{"formula": "Al₂O₃/In₀.₅Ga₀.₅As(001) with the substrate ending in a cation plane", "case": "As atom (bonded to 2 Ga at 2.52 to 2.58 Å and 2 In at 2.59 to 2.63 Å; 2.0 Å into the In0.5Ga0.5As from the interface) in a stack", "xc": "DFT-HSE06", "remark": "one small model of the interface; the alloy is an ordered stand-in", "As IAO charge (ground state) [e]": -0.21}
{"formula": "HfO2 on GaAs(110)", "case": "As atom (bonded to 4 Ga at 2.45 to 2.46 Å; 7.0 Å into the GaAs from the interface) in a stack", "xc": "DFT-HSE06", "remark": "one small model of the interface", "As IAO charge (ground state) [e]": -0.08}